According to transition-state theory on HSE06-D3(BJ)//r²SCAN+rVV10, MoCl5 adsorbed on a full inhibitor layer of benzotriazole (bound by benzotriazole + OH* → C6H4N3* + H2O; 2.1 per nm²), less one molecule per cell, on amorphous SiO2 surface with an OH density of 4.1 nm⁻² (1.45 nm² cell, gas at 10 Pa) (remark: not checked against measurements; one patch of a glass that a learned potential made; the reference layer relaxed to a lower form; the slab has a lower form; with estimated vibrations) has a log10 of the equilibrium fractional coverage by the intact molecule, ignoring reactions (400 °C) of -6.3.